DFT results

An iron dopant on an yttrium site (Fe_Y) in C-type Y2O3 (in its lowest form at each charge) was studied in HSE06 hybrid DFT (remark: the supercell may bias an open shell's anisotropy; not checked against measurements), where its lowest (most negative or least positive) strain derivative of the formation energy among defect orientations, (001) biaxial tension, charge state +1, Fermi level at the valence band maximum equals 96 meV/%, its maximum dE_f/dε over defect orientations for biaxial tensile strain in the (001) plane, q = +1, E_F at the VBM equals 165 meV/%, its minimum ∂E_form/∂ε over orientations, uniaxial tension along [110] with lateral relaxation, charge state +1, Fermi level at E_v equals 16 meV/% and its strain coefficient of the formation energy (tension positive) for uniaxial loading along [110] with free lateral relaxation, most positive over orientations, charge +1, Fermi level at E_V equals 117 meV/%.
Vanadium (V, which isn't a vacancy) on Ge's site in rutile GeO2 [P42/mnm] (in its lowest form at each charge) was studied in DD-r2SCAN (remark: the supercell may bias an open shell's anisotropy; not checked against measurements), where its gradient of formation energy against tensile biaxial strain, (001) plane, charge -1, p-type limit (E_F at VBM) equals -74 meV/% and its dE^f/dε under [100] uniaxial tension, charge state -1, E_F = E_V equals -19 meV/%.
Within HSE06 hybrid DFT, a magnesium dopant on an aluminum site paired with a nitrogen dopant on an oxygen site (Mg_Al–N_O) in α-Al2O3 [R-3c] (in its lowest form at each charge) (remark: the supercell may bias an open shell's anisotropy; not checked against measurements) is found to have a slope of the defect formation energy versus biaxial strain in the (001) plane (tensile positive) for charge state 0 of -175 meV/%, a rate of change of the formation energy with uniaxial-stress tensile strain along [100], q = 0, lowest value over orientations of -78 meV/% and a highest slope of formation energy vs. tensile strain among defect orientations, uniaxial stress along [100], charge 0 of -51 meV/%.
Within DD-r2SCAN, Mg on Hf's site next to Ta on Hf's site in monoclinic HfO2 [P21/c] (in its lowest form at each charge) (remark: the pair may not be bound; the supercell may bias an open shell's anisotropy; not checked against measurements) is found to have a gradient of formation energy against tensile biaxial strain, (001) plane, charge -3, p-type limit (E_F at VBM) of -89 meV/% and a dE^f/dε under [100] uniaxial tension, charge state -3, E_F = E_V of -160 meV/%.
A gallium dopant on a silicon site paired with sodium in an interstitial position (Ga_Si–Na_i) in alpha-quartz SiO2 (in its lowest form at each charge) was studied in r2SCAN meta-GGA (remark: the supercell may bias an open shell's anisotropy; not checked against measurements), where its gradient of formation energy against tensile biaxial strain, (001) plane, charge +1, p-type limit (E_F at VBM) equals -111 meV/%, its minimum ∂E_form/∂ε over orientations, uniaxial tension along [100] with lateral relaxation, charge state +1, Fermi level at E_v equals -83 meV/% and its strain coefficient of the formation energy (tension positive) for uniaxial loading along [100] with free lateral relaxation, most positive over orientations, charge +1, Fermi level at E_V equals 9 meV/%.
A tantalum dopant on a hafnium site paired with an yttrium dopant on a zirconium site (Ta_Hf–Y_Zr) in ZrHfO4 [Pc] (an ordered alloy, in its lowest form at each charge) was studied in r2SCAN meta-GGA (remark: the supercell may bias an open shell's anisotropy; not checked against measurements), where its gradient of formation energy against tensile biaxial strain, (001) plane, charge -1, p-type limit (E_F at VBM) equals -74 meV/% and its dE^f/dε under [100] uniaxial tension, charge state -1, E_F = E_V equals 14 meV/%.
Nb on Zr's site next to a vacancy of Zr in monoclinic ZrO2 [P21/c] (in its lowest form at each charge) was studied in HSE06 hybrid DFT (remark: the supercell may bias an open shell's anisotropy; not checked against measurements), where its gradient of formation energy against tensile biaxial strain, (001) plane, charge -4, p-type limit (E_F at VBM) equals -285 meV/% and its dE^f/dε under [100] uniaxial tension, charge state -4, E_F = E_V equals -175 meV/%.
Within r2SCAN meta-GGA, a lithium dopant on a gallium site paired with a silicon dopant on a gallium site (Li_Ga–Si_Ga) in beta-Ga2O3 [C2/m] (in its lowest form at each charge) (remark: the supercell may bias an open shell's anisotropy; not checked against measurements) is found to have a gradient of formation energy against tensile biaxial strain, (001) plane, charge +1, p-type limit (E_F at VBM) of -4 meV/% and a dE^f/dε under [100] uniaxial tension, charge state +1, E_F = E_V of -21 meV/%.
An oxygen dopant on a fluorine site paired with an oxygen dopant on a fluorine site (O_F–O_F) in CaF2 [Fm-3m] (in its lowest form at each charge) was studied in r2SCAN meta-GGA (remark: the supercell may bias an open shell's anisotropy; not checked against measurements), where its lowest (most negative or least positive) strain derivative of the formation energy among defect orientations, (001) biaxial tension, charge state +2, Fermi level at the valence band maximum equals -124 meV/%, its maximum dE_f/dε over defect orientations for biaxial tensile strain in the (001) plane, q = +2, E_F at the VBM equals -112 meV/%, its minimum ∂E_form/∂ε over orientations, uniaxial tension along [110] with lateral relaxation, charge state +2, Fermi level at E_v equals -78 meV/% and its strain coefficient of the formation energy (tension positive) for uniaxial loading along [110] with free lateral relaxation, most positive over orientations, charge +2, Fermi level at E_V equals 12 meV/%.
Within HSEsol, a boron dopant on a silicon site paired with a fluorine dopant on an oxygen site (B_Si–F_O) in zircon-type HfSiO4 (in its lowest form at each charge) (remark: the supercell may bias an open shell's anisotropy; not checked against measurements) is found to have a gradient of formation energy against tensile biaxial strain, (001) plane, charge +1, p-type limit (E_F at VBM) of 27 meV/%, a minimum ∂E_form/∂ε over orientations, uniaxial tension along [100] with lateral relaxation, charge state +1, Fermi level at E_v of -29 meV/% and a strain coefficient of the formation energy (tension positive) for uniaxial loading along [100] with free lateral relaxation, most positive over orientations, charge +1, Fermi level at E_V of 55 meV/%.